{"compound": "ZnO (zinc(II) oxide)", "system": "selenium dopant on an oxygen site (Se(O)), neutral, 1e20 defects/cm³", "method": "r2SCAN + T-matrix and Boltzmann transport", "remark": "this method missed its lab check", "average phonon-defect scattering rate at 1.5 THz due to the mass difference only [ns⁻¹]": 0.99, "average phonon-defect scattering rate at 2 THz due to the mass difference only [ns⁻¹]": 4.0, "average phonon-defect scattering rate at 3 THz due to the mass difference only [ns⁻¹]": 16, "average phonon-defect scattering rate at 4 THz due to the mass difference only [ns⁻¹]": 9.6}